Computed values

DFT (r2SCAN) gives F hopping between interstitial positions in Ti$_2$CN (space group I4$_1$/amd, no. 141) (kick-out geometry at rest (F replaces N, which is ejected), at the highest saddle point of 3D diffusion, nearest neighbours 3 Ti + 2 N + 2 C, N host atoms relaxed off their sites) a vibrational quantum of F for the lower of two modes orthogonal to the reaction coordinate (rigid host) of 58 meV and a higher vibrational energy ħω of F perpendicular to the migration path (host atoms fixed) of 62 meV.
DFT (r2SCAN) predicts that a F interstitial ($\mathrm{F_{i}}$) in VN (vanadium nitride) (space group P-6m2, no. 187) (ground-state configuration, F adjacent to 3 V and 6 N) has an energy quantum of the softest of the three localised fluorine vibrations with the host held fixed of 53 meV, a second-lowest of the three local vibrational mode energies of F (host atoms fixed) of 102 meV and a vibrational quantum hν of F in a rigid host (stiffest of three modes) of 102 meV.
DFT (r2SCAN) gives one F atom captured by the N monovacancy in Ti$_2$AlN (space group P6$_3$/mmc, no. 194) (F adjacent to 6 Ti) an energy quantum of the softest of the three localised fluorine vibrations with the host held fixed of 39 meV, a second-lowest of the three local vibrational mode energies of F (host atoms fixed) of 39 meV and a vibrational quantum hν of F in a rigid host (stiffest of three modes) of 40 meV.
DFT (r2SCAN) predicts that F at a vacancy trap site in V (vanadium) (space group Im-3m, no. 229) (F adjacent to 5 V) (remark: run without spin, though r2SCAN would give the crystal moments) has an energy quantum of the softest of the three localised fluorine vibrations with the host held fixed of 39 meV, a second-lowest of the three local vibrational mode energies of F (host atoms fixed) of 39 meV and a vibrational quantum hν of F in a rigid host (stiffest of three modes) of 45 meV.